Task: estimate the r2SCAN+rVV10 result for SrPdSb in I41md.
Answer: states at Fermi level with spin-orbit coupling 0.38 per eV per atom

Task: estimate the DFT (r2SCAN) result for Ni4Rh3Ir2 in C2/m, No. 12.
Answer: states at Fermi level with spin-orbit coupling 1.15 per eV per atom and cohesive energy with spin-orbit coupling 5.17 eV/atom

Q: What does DFT (r2SCAN) give for LiThBiS in P4/nmm, No. 129?
A: The states at Fermi level with spin-orbit coupling is 0.006 per eV per atom.

Q: What does DFT (r2SCAN) give for Ti2Ta8Ru in C2/m?
A: The states at Fermi level with spin-orbit coupling is 1.18 per eV per atom and the cohesive energy with spin-orbit coupling is 6.95 eV/atom.